Calculated properties

With MACE-MPA-0+D3(BJ) (machine-learned potential), we obtain for orthorhombic AuSbS2 [Pnma] a volume per atom of 23.0 Å³/atom.